{"formula": "SnPdTeSe3", "sg": "P2_1", "xc": "DFT (r2SCAN)", "remark": "doubtful: it includes the strain energy of another functional's geometry", "alloy formation enthalpy from the P21/c parent compounds PdSnSe4 and PdSnTe4 [meV atom⁻¹]": -8.163}
{"formula": "CaMg2Rh", "sg": "Cmcm", "xc": "MGGAC", "DOS within ~0.4 eV of EF [states/eV per atom]": 0.451}